Simulation summary

- TiCrC2 (P63/mmc), (0001) surface, ending in C over Cr and, on the other side, ending in Ti over C: r2SCAN average surface formation energy 4.22 J/m2, mean surface stress (f_xx + f_yy)/2 (tension positive) -4.9 N/m
- LaFe12B6 (R-3m), (11-20) surface, ending in 3 Fe over 2 Fe and, on the other side, ending in LaFe2B2 over 3 Fe: r2SCAN average surface formation energy 2.34 J/m2, mean surface stress (f_xx + f_yy)/2 (tension positive) 1.2 N/m